Within RPBE ΔSCF on r2SCAN+rVV10 geometries, a Sn atom (bonded to 2 N, and to Al of the surface) of intact adsorbed Sn(NMe2)4 on bare (111)-oriented aluminum surface (coverage 0.91 per nm²) (remark: its lab check passed, but had no case like this; partly dissociated, with a bond stretched by over 18%; its calibration, in a metal, may not carry over; at best metastable, as a reacted form is lower) is found to have an E_B(Sn 3d5/2) (E_F = 0, calibrated to one experimental line) of 485.28 eV. A surface Sn atom (bonded to 5 O, and to O of the adsorbate; 1.5 Å below the adsorbate-free surface's top heavy atom; one of 2 alike) beside reacted acetic acid (split into C2H3O2 (on Sn) and H (on O)) on clean (110) face of SnO2 in the rutile structure (coverage 0.78 per nm²) was studied in PBEsol ΔSCF on r2SCAN+rVV10 geometries (remark: its lab check passed, but had no case like this; its calibration, in a metal, may not carry over; other products may be lower), where its Sn 3d5/2 BE (vs. E_vac of the adsorbate-free surface, one-point calibration to experiment) equals 492.92 eV.